## rhombohedral intermetallic NbMoCuAl3 (space group R3m, No. 160)
HSE06 hybrid DFT results
calculated VBM–CBM gap: 0.00 eV

## AuCd-type MoIr
r2SCAN meta-GGA results
density of states N(E) averaged over approximately EF ± 0.2 eV: 0.661 states/eV per atom
Fermi velocity averaged over the Fermi surface: 5.888 10⁵ m/s

## rhombohedral In7As4Sb3 (space group R3m, No. 160)
PET-OMat-S+D3(BJ) (machine-learned potential) results
ΔEf: -0.09 eV atom⁻¹

## Sr2CaS3 (space group P-3m1)
DFT (PBEsol) results
Voigt–Reuss–Hill shear modulus: 36.33 GPa
E_VRH: 89.51 GPa
C11: 100.7 GPa
C12: 28.94 GPa
C13: 36.94 GPa

## monoclinic PNO (space group Cc, No. 9)
rVV10 results
mean atomic volume: 12.6 Å^3/atom

## orthorhombic In3PAsSb (space group C2221, No. 20)
PET-OMAD-S (machine-learned potential) results
lowest optical phonon frequency at Γ (imaginary shown as negative): 43.13 cm⁻¹
direction-averaged lattice contribution to the thermal conductivity at 300 K: 9.470 W/(m K)
average κL at 300 K (isotopically pure): 9.491 W/(m K)

## monoclinic intermetallic CuAl5 (space group C2/m, No. 12)
DFT (PBEsol) results
density of states N(E) averaged over approximately EF ± 0.2 eV: 0.375 states/eV per atom
Voigt–Reuss–Hill shear modulus: 39.19 GPa
E_VRH: 103.3 GPa
VRH Poisson's ratio: 0.318
longitudinal sound velocity vl (polycrystalline): 6.386 km s⁻¹
transverse wave speed cT in a polycrystalline solid: 3.300 km s⁻¹

## SrAs2SeS3 (space group P1)
MS-PBEl results
calculated VBM–CBM gap: 1.71 eV

## orthorhombic Ga3AlPAs3 (space group Amm2, No. 38), biaxial ε∥ = +0.75%, (001) plane
r2SCAN meta-GGA results
mean atomic volume: 22.3 Å^3/atom

## cubic Hf3MoC4 (hafnium molybdenum carbide) (space group Pm-3m, No. 221)
DFT (PBEsol) results
mean atomic volume: 11.6 Å^3/atom

## trigonal intermetallic Pd9Al2Sn (space group P-3m1, No. 164)
r2SCAN meta-GGA results
ΔEf: -0.56 eV atom⁻¹

## orthorhombic ScGe (scandium monogermanide) (space group Cmcm, No. 63), shear strain of +3% between the [001] and [100] directions
DFT (PBEsol) results
density of states N(E) averaged over approximately EF ± 0.2 eV: 0.504 states/eV per atom
Fermi velocity averaged over the Fermi surface: 4.456 10⁵ m/s
strain-induced change in total energy: 5.732 meV atom⁻¹
τ_shear: 3.315 GPa

## monoclinic Sr2HfPtO6 (strontium hafnium platinum oxide) (space group C2/m, No. 12)
r2SCAN+D3(BJ)-ATM results
total (electronic + ionic) dielectric constant: 17.7

## orthorhombic CsHO (space group Cmc21, No. 36)
r2SCAN meta-GGA results
a-axis lattice constant: 4.331 Å
unit cell dimension b: 11.41 Å
c lattice constant: 4.500 Å
ρ_calc: 4.477 g/cm3
average nearest-neighbor distance ⟨dNN⟩: 1.642 Å
shortest H–X distance (X in the first shell): 0.971 Å

## cubic ordered Mg0.25Cd0.75S (space group P-43m, No. 215)
r2SCAN meta-GGA results
mean atomic volume: 24.7 Å^3/atom

## FeB-type hafnium monosilicide, biaxial ε∥ = +0.5%, (100) plane
TASK results
calculated VBM–CBM gap: 0.00 eV

## orthorhombic intermetallic TaPt (space group Pmma, No. 51)
r2SCAN meta-GGA results
a-axis lattice constant: 4.643 Å
unit cell dimension b: 2.787 Å
c lattice constant: 5.005 Å
ρ_calc: 19.29 g/cm3
average nearest-neighbor distance ⟨dNN⟩: 2.787 Å

## rhombohedral Nb2Ti2C3 (niobium titanium carbide) (space group R3m, No. 160)
r2SCAN meta-GGA results
calculated VBM–CBM gap: 0.00 eV

## monoclinic TeSe3O12 (space group P2, No. 3), shear strain of +3% between the [001] and [010] directions
r2SCAN meta-GGA results
strain-induced change in total energy: 2.499 meV atom⁻¹
τ_shear: 2.417 GPa

## tetragonal MgAs2 (magnesium arsenide) (space group I4122, No. 98)
PET-OMat-S+D3(BJ) (machine-learned potential) results
C44: 21.04 GPa
VRH Poisson's ratio: 0.358

## cubic intermetallic LaYCuZn (space group F-43m, No. 216)
DFT (PBEsol) results
ΔEf: -0.20 eV atom⁻¹

## cubic intermetallic ScNbFe4 (space group F-43m, No. 216)
PET-OMat-S (machine-learned potential) results
mean atomic volume: 13.7 Å^3/atom

## rhombohedral Lu4SiGe3O14 (space group R-3m, No. 166)
DFT (PBEsol) results
hole effective mass (harmonic mean over directions): 1.531 m₀
Voigt–Reuss–Hill shear modulus: 128.3 GPa
E_VRH: 322.6 GPa
C11: 385.0 GPa
C12: 133.7 GPa

## orthorhombic intermetallic Gd2MnCo2 (space group Immm, No. 71)
r2SCAN meta-GGA results
remark: not the ground state
lowest optical phonon frequency at Γ (imaginary shown as negative): 96.29 cm⁻¹